Calculations on hcp Sn with LAK yield a density of states within about 0.2 eV of the Fermi level of 0.518 states/eV per atom, a mean Fermi velocity of 12.38 10⁵ m/s and an energy relative to the diamond structure of 445.2 meV/atom.
With PBEsol, we obtain for monoclinic HfPtS2Se2 (Pm) (+6.75% shear strain between [010] and [100]) (remark: doubtful: the gap is so narrow that the bands may be inverted) a hole mass (harmonic mean over directions) of 0.531 m_e.